Calculated properties

compound	space group	theory	atomic volume [Å³ per atom]
CoAl	R-3m	DFT (LDA)	11.5
HfPd4In3	R-3m, rhombohedral	DFT (PBEsol)	17.2